Calculated properties

B2 CoFe [No. 221], +1.5% equibiaxial strain in (110) | HSEsol | computed band gap 0.00 eV [measured: unstrained CoFe (phase not stated): band gap 0 eV (metallic, no gap)]
LaAuO2 [No. 58], +0.5% equibiaxial strain in (010) | mBJ | computed band gap 3.18 eV
MnFeRhGe [No. 216], -2.4% biaxial (111) strain at constant perpendicular cell length | HISS | computed band gap 0.00 eV
SiTe [No. 36], -0.75% [001] uniaxial strain | DFT-LDA | computed band gap 0.27 eV [measured: unstrained SiTe (amorphous): optical gap 1.24 eV (mobility edge to mobility edge transition, pump-probe reflectivity)]
Ag7Pb3 [No. 12] | r2SCAN+SOC | computed band gap 0.00 eV
TaZnCd2In3 [No. 12] | HSE | computed band gap 0.00 eV
Ag15P4S16Cl3 [No. 220], +3% biaxial (110) strain at constant perpendicular cell length | r2SCANh | computed band gap 2.28 eV
MoRuIrO6 [No. 164], pressurized to 2 GPa | GGA-PBEsol | computed band gap 0.00 eV